Simulation summary

We ran r2SCAN+rVV10 on Sr2AuO2Br (R-3m) and found that its net magnetization is 0.0 μ_B/atom.